Computed values

Compound & System & Method & Remark & Result \\
\hline
gaseous W(tBu)F5 & - & PBE0-D3(BJ) & - & W-C distance (centre to ligand) 2.162 Å; W-F distance (centre to ligand) 1.850 Å; intrinsic atomic orbital charge on the central W 2.29 e; Bader charge on the central W 3.19 e \\
bond scission of adsorbed AlH2 that gives AlH* and H* on copper (111) & - & r²SCAN+rVV10//rev-vdW-DF2 & the same calculation in rev-vdW-DF2 missed its lab check & activation barrier from the adsorbed reactant 0.06 eV \\
bond scission of adsorbed CCC(CH3)CO that gives CCC(CH2)CO* and H* on ruthenium (10-15) & - & r²SCAN+rVV10//rev-vdW-DF2 & not checked against measurements & reaction energy (each species adsorbed separately) -0.09 eV \\
amorphous Ga2O3 & O atom (neighbours Ga at 1.88 Å (which has 3 O), Ga at 1.90 Å (4 O), Ga at 1.92 Å (5 O); 2.95 Å from the defect) at an O vacancy (charge +1; the missing O was bonded to 4 Ga; nearest metals Ga at 1.8 Å, Ga at 2.2 Å, Ga at 2.2 Å, Ga at 2.3 Å and Ga at 3.4 Å) & LAK on r²SCAN geometries & not checked against measurements; a learned potential made the glass; this form is never the stable one in HSE06 & isotropic ¹⁷O hyperfine coupling -42.8 MHz; principal ¹⁷O hyperfine value (smallest in size) -33.2 MHz; principal ¹⁷O hyperfine value (middle in size) -33.6 MHz; principal ¹⁷O hyperfine value (largest in size) -61.6 MHz \\
bare W(110) & ordered monolayer of the sulfonic acid C4H10O3S (R-SO3H → RSO3* + ½ H2, R = butyl), 4.04 molecules per nm², 2 per cell & BEEF-vdW on rev-vdW-DF2 geometries & this kind of calculation missed its lab check; such changes were mostly too negative & change in work function on coating -3.19 eV \\
4H-SiC(0001), with one H on each top Si atom, after adsorbing 2.0 HF per nm² & 0.98 nm^2 surface supercell & r²SCAN+rVV10 & a rebuilt layer, which a real surface needn't reach; on the hexagonally stacked one of this polytype's two terraces & mean Bader charge before the modification (surface Si bonded to 1 F of the added atoms) 2.87 e; mean Bader charge after the modification (surface Si bonded to 1 F of the added atoms) 3.06 e; mean length of the intact back bonds to C before the modification (surface Si bonded to 1 F of the added atoms) 1.879 Å; mean length of the intact back bonds to C after the modification (surface Si bonded to 1 F of the added atoms) 1.850 Å \\
Si dangling bond back-bonded to three Si atoms near the Si2N2O/Si(001) interface & 1.0 Å into the Si from interface 2, total charge 0, reaction: Si• + H2 → Si-H + H & r²SCAN & one path at one site in one model; the released atom ends up bonded, not free; an end point may not be fully relaxed; the path dips below its end; only H's modes are counted; the same calculation in HSE06 missed its lab check & zero-point correction to the forward barrier (with hydrogen) -0.149 eV; zero-point correction to the forward barrier (with deuterium) -0.105 eV; zero-point correction to the reverse barrier (with hydrogen) -0.121 eV; zero-point correction to the reverse barrier (with deuterium) -0.085 eV; zero-point correction to the reaction energy (with hydrogen) -0.028 eV; zero-point correction to the reaction energy (with deuterium) -0.020 eV \\
N-adsorbed Ge(100) (θ = 3.1 N/nm², clean starting surface: p(2×2), buckled dimers) & removal of one surface atom as Ge(g), 1.28 nm^2 surface supercell & RPBE//r²SCAN+rVV10 & not checked against measurements; a rebuilt layer, which a real surface needn't reach; an upper bound & removal energy (at the easiest site found, with any ligands taken from the surface) 4.04 eV \\